First-principles data

We ran PBE0-D3(BJ) on r²SCAN+rVV10 geometries on one CO molecule in organosilicate glass (SiCOH) in porous form (methyl:Si = 2:3, cell formula Si27C18O45H54) (bottleneck of one cell, d(center–nearest atom) = 2.83 Å in the unperturbed host, guest–host d_min = 2.77 Å for C···H) (remark: not checked against measurements; the glass is a bond-switching model; the top is approximate, as no saddle converged) and found that its E_a for permeation (highest transition state on the easiest route through the glass vs. the free gas) is -0.18 eV and its diffusion activation energy E_D (maximum along the most favourable pathway through the glass, measured from the most stable site) is 0.12 eV.
When one Kr atom in amorphous SiO2 of low density is calculated with rev-vdW-DF2 on r²SCAN+rVV10 geometries (remark: not checked against measurements; the glass is a bond-switching model), the 5-cell median of the bottleneck energy on the easiest permeation path through the glass, relative to the permeant in vacuum is 0.23 eV and the diffusion energy barrier ΔE_diff (top of the easiest pathway through the glass, with the lowest-energy site as zero), median value for 5 cells is 0.51 eV.
When one CO molecule in Si40C44H60 model of a-SiC:H at 42 at% H (diffusion bottleneck in a single cell, Si12C12 ring, centred 1.31 Å from the closest atom of the pristine glass, closest contact C···H at 2.06 Å) is calculated with r²SCAN+rVV10 (remark: not checked against measurements; the glass is a bond-switching model; for the intact gas, which may also react with the glass), the E_a for permeation (highest transition state on the easiest route through the glass vs. the free gas) is 1.89 eV, the diffusion activation energy E_D (maximum along the most favourable pathway through the glass, measured from the most stable site) is 1.63 eV and the zero-point energy (ZPE) correction to the energy barrier for permeation is 0.05 eV.
When one Kr atom in H-containing amorphous SiBCN (8 at.% H, simulated as Si28B24N54C8H10) (bottleneck site of one cell, centred 1.6 Å from the nearest atom of the original gas-free glass, encircled by 4 Si, 3 B and 7 N ring atoms, nearest contact krypton to boron at 2.17 Å) is calculated with rev-vdW-DF2 on r²SCAN+rVV10 geometries (remark: not checked against measurements; the glass is a bond-switching model), the E_a for permeation (highest transition state on the easiest route through the glass vs. the free gas) is 5.46 eV and the diffusion activation energy E_D (maximum along the most favourable pathway through the glass, measured from the most stable site) is 5.42 eV.